crystal & symmetry & system & functional & net spin moment [μ_B/atom] \\
\hline
CrAg$_{5}$ & Cmmm & 120° magnetic spiral & GGA-PBEsol & 0.0 \\